{"compound": "Zr2NbIn", "space_group": "P4/mmm, #123", "method": "PBEsol", "bulk modulus [GPa]": 115}
{"compound": "(001) MoCoNi2 surface", "space_group": "Cmcm, #63", "system": "thickness t = 6.2 Å", "method": "r²SCAN", "work function [eV]": 5.1}
{"compound": "B2 Mo0.5W0.5", "space_group": "Pm-3m, #221", "method": "SevenNet-0 (machine-learned potential)", "bulk modulus [GPa]": 281}
{"compound": "Zr2AlSi2", "system": "(100) thin film, thickness t ≈ 8 Å (ordered-cell indices), In substitution at the outermost Al sites", "method": "PBEsol", "work function [eV]": 4.3}
{"compound": "(11-20) CsAgTeCl6 surface", "space_group": "P312, #149", "system": "thickness t = 10.4 Å", "method": "LDA", "ionization energy [eV]": 6.3}
{"compound": "Cu2MnGaSe4", "space_group": "I-42m", "method": "HSE03", "largest spin moment on one atom [μB]": 4.291}
{"compound": "InSn3", "space_group": "I4/mmm", "system": "Ag substituting for In, 1 in 9", "method": "HSE06", "density of states within about 0.4 eV of the Fermi level [states/eV per atom]": 0.463}
{"compound": "Cu3PS4", "space_group": "Pmn21", "system": "Al substituting for P, 1 in 4", "method": "r²SCAN", "lattice constant a [Å]": 7.236, "lattice constant b [Å]": 6.303, "lattice constant c [Å]": 6.078, "mean distance from the doped site to its 4 nearest neighbours [Å]": 2.237, "change in volume per atom [%]": 1.268}
{"compound": "FePd2Zn", "system": "(110) thin film, thickness ~8 Å, In replacing the outermost Zn atoms", "method": "HSE06", "magnetic moment [μB per atom]": 0.9}
{"compound": "Ta2Ti3WMo10", "space_group": "Pmmm, #47", "method": "MS1", "remark": "doubtful: it includes the strain energy of another functional's geometry", "energy of mixing from TaW2Mo5 and TaTi2Mo5 in the P42/mmc structure [meV/atom]": -27.54}
{"compound": "MgScRhIn3", "space_group": "Pmma", "system": "La substituting for Sc, 1 in 4", "method": "MS-B86bl", "remark": "doubtful: it includes the strain energy of another functional's geometry", "substitution energy [eV]": -0.6}
{"compound": "Fe2Ni5", "space_group": "R-3m", "system": "(11-20) surface, 3.7 Å film", "method": "r²SCAN", "density of states within about 0.2 eV of the Fermi level [states/eV per atom]": 0.828, "spin polarisation near the Fermi level [%]": -60.02, "largest spin moment on one atom [μB]": 3.176}
{"compound": "RbKSe5", "space_group": "Cm, #8", "system": "neutral hydrogen in an interstitial position, 28 atoms per supercell, pure elements as reference", "method": "HSE06", "remark": "doubtful: it includes the strain energy of another functional's geometry", "formation energy [eV]": 0.8}
{"compound": "(110) Ca4AuSnN2 surface", "space_group": "Amm2, #38", "system": "thickness t = 4.3 Å", "method": "PBEsol", "surface energy [J/m²]": 0.9}
{"compound": "HfZr2Ti3N6", "space_group": "P2/m, #10", "system": "nitrogen-site boron (next to 4 Ti and 2 Zr), 1 out of 12", "method": "r²SCAN", "lattice constant a [Å]": 5.446, "lattice constant b [Å]": 3.145, "lattice constant c [Å]": 7.704, "mean distance from the doped site to its 6 nearest neighbours [Å]": 2.214, "change in volume per atom [%]": 1.443}
{"compound": "(110) CaSiN2 surface", "space_group": "I-42d, #122", "system": "thickness t = 9.2 Å", "method": "vdW-DF3-opt1", "computed smallest direct gap [eV]": 2.693, "measured": "bulk CaSiN2 (orthorhombic, Pbca): optical gap 4.16 eV (powder, diffuse reflection spectrum)"}
{"compound": "Sb2SeTe2", "space_group": "P-1, #2", "method": "MS1", "remark": "doubtful: it includes the strain energy of another functional's geometry", "formation energy [eV per atom]": -0.1}
{"compound": "Na3BrI2", "space_group": "Immm, #71", "system": "neutral sodium vacancy (site 2 of 2), cell size N_atoms = 30", "method": "PBEsol", "remark": "doubtful", "net spin moment of the cell [μB]": 0.484, "largest spin moment on one atom [μB]": 0.062}
{"compound": "MgCdO2", "space_group": "Pmmn", "system": "(010) surface, 9.0 Å film", "method": "PBEsol", "computed band gap [eV]": 1.4}
{"compound": "Cs4H3Br", "space_group": "Pmmm, #47", "method": "PBEsol", "remark": "doubtful", "hole mass (harmonic mean over directions) [m_e]": 0.824}
{"compound": "Mg2CoBr6", "space_group": "P-31m, #162", "system": "free-standing 2D crystal, 1-layer slab", "method": "vdW-DF2", "electron affinity [eV]": 5.8}
{"compound": "(11-20) Cd4HgS4Se surface", "space_group": "R3m, #160", "system": "thickness t = 6.2 Å", "method": "r²SCAN+D3(BJ)", "surface energy [J/m²]": 0.5}
{"compound": "Sc6InGaN8", "space_group": "C2", "method": "HSE06", "remark": "doubtful: it includes the strain energy of another functional's geometry", "energy of mixing from Sc3InN4 and Sc3GaN4 in the C2/c structure [meV/atom]": 7.456}
{"compound": "(100) Sr2Pd2Ga surface", "space_group": "Immm, #71", "system": "thickness t = 8.6 Å", "method": "HSE06", "density of states within about 0.2 eV of the Fermi level [states/eV per atom]": 0.532}